Computed values

According to r²SCAN+rVV10, TaCN3 [#62] has a density of 6.38 g/cm³, an energy above competing phases of 43 meV/atom and a cohesive energy of 6.76 eV/atom.
At the HSE06 level, ZnSiO3 [#69] shows a calculated least direct gap of 5.49 eV.
According to rev-vdW-DF2, Bi2PoTe2 [R-3m] has a density of 8.24 g/cm³, an energy above competing phases of 16 meV/atom and a states at Fermi level of 0.00 per eV per atom.
According to r²SCAN+U, a (2 0 1) slab of CsFeO2 [#62] (remark: may be polar) has a surface energy of 0.82 J/m².
According to r2SCAN, Mn6GaSiC2 [#225] has a volume of 12.2 Å³ per atom.
At the r2SCAN level, Ni3PdO4 [#65] shows a bulk modulus of 207 GPa.
At the r2SCAN level, BaTa3Zn5 [#64] shows an energy of formation of -0.14 eV per atom.
According to r2SCAN, a (1 0 2) slab of ErCrCoSi2 [#129] has a work function of 3.77 eV.